Ta8Pt (space group Fmmm), (001) surface, 6.8 Å film by HSE03 (remark: doubtful: it includes the strain energy of another functional's geometry) => E_surf 3.1 J/m2
CrInO3 (space group Pnma), (100) surface, d_slab = 10.7 Å by PET-OMat-S (machine-learned potential) (remark: not the ground state) => E_surf 1.4 J/m2
Co2Hf3NiSi3 (space group P3m1), (11-20) surface, d_slab = 3.9 Å by BEEF-vdW (remark: doubtful: it includes the strain energy of another functional's geometry) => E_surf 1.8 J/m2
Ni3Sb (space group I4/mmm), (100) surface, d_slab = 5.5 Å by DFT-PBEsol => E_surf 1.9 J/m2
InSn2Te3 (space group P-3m1), (11-20) surface, d_slab = 8.8 Å by r2SCAN+SOC (remark: doubtful: it includes the strain energy of another functional's geometry) => E_surf 0.2 J/m2
Pb3Se2Sn2Te3 (space group C2/m), (100) surface, d_slab = 12.8 Å by DFT (LDA) (remark: doubtful: it includes the strain energy of another functional's geometry) => E_surf 0.6 J/m2
AlCrFeHf (space group F-43m), (110) surface, d_slab = 4.3 Å by MACE-MPA-0 (machine-learned potential) => E_surf 1.8 J/m2
AgMg4Y (space group Pmma), (001) surface, d_slab = 7.6 Å by hybrid DFT (HSE06) (remark: doubtful: it includes the strain energy of another functional's geometry) => E_surf 1.0 J/m2
CuScSe2SnTe (space group Cmcm), (010) surface, d_slab = 13.4 Å by r2SCAN+SOC (remark: doubtful: it includes the strain energy of another functional's geometry) => E_surf 0.1 J/m2
Al3Cu2PtZr3 (space group P-62m), (10-10) surface, d_slab = 11.4 Å by HSE12s (remark: doubtful: it includes the strain energy of another functional's geometry) => E_surf 2.2 J/m2
CdMgTe5Zn3 (space group R3m), (11-20) surface, d_slab = 4.4 Å by DFT-PBEsol => E_surf 0.3 J/m2
CNb2Ti (space group P6_3/mmc), (10-10) surface, d_slab = 5.3 Å by HISS (remark: doubtful: it includes the strain energy of another functional's geometry) => E_surf 2.7 J/m2
Zn3SeTe2 (space group Cc), (010) surface, 18.8 Å film by hybrid DFT (HSE06) => E_surf 0.3 J/m2
AlO5Ti2 (space group Cmcm), (001) surface, d_slab = 4.8 Å by hybrid DFT (HSE06) (remark: doubtful: it includes the strain energy of another functional's geometry) => E_surf 1.5 J/m2
Ga2SrYZn2 (space group P-3m1), (11-20) surface, d_slab = 4.4 Å by DFT-PBEsol => E_surf 1.2 J/m2
VP4 (space group C2/m), (001) surface, 9.8 Å film by DFT-PBEsol => E_surf 1.5 J/m2
Nb7Ta2 (space group C2/m), (010) surface, d_slab = 7.0 Å by DFT (r2SCAN) => E_surf 2.3 J/m2
InSnZr (space group Cmcm), (001) surface, d_slab = 10.4 Å by DFT (r2SCAN) => E_surf 1.2 J/m2
In3GaN2As2 (space group Cm), (010) surface, 5.7 Å film by DFT-PBEsol => E_surf 0.7 J/m2
AlCoTi (space group Cmcm), (001) surface, d_slab = 10.0 Å by DFT (r2SCAN) => E_surf 2.2 J/m2
Al3Hf3Pd2Rh (space group P-62m), (10-10) surface, d_slab = 18.6 Å by DFT (r2SCAN) => E_surf 2.1 J/m2
ScNiSn (space group F-43m), (110) surface, 4.3 Å film by mBEEF (remark: doubtful: it includes the strain energy of another functional's geometry) => E_surf 1.4 J/m2
Au2Bi2Ge (space group P-1), (110) surface, d_slab = 7.7 Å by DFT (LDA) (remark: doubtful: it includes the strain energy of another functional's geometry) => E_surf 0.5 J/m2
CoNi3Al3 (space group Imm2), (100) surface, 4.0 Å film by DFT (r2SCAN) => E_surf 2.1 J/m2